First-principles data

crystal & symmetry & theory & electron mean free path λ at 300 K (r2SCAN) [nm] \\
\hline
CaCu4Al & Cmmm & phonons alone in r2SCAN, at 300 K & 11.7 \\
AcI (actinium iodide) & P6$_3$/mmc & phonons alone in r2SCAN, at 300 K & 13.7 \\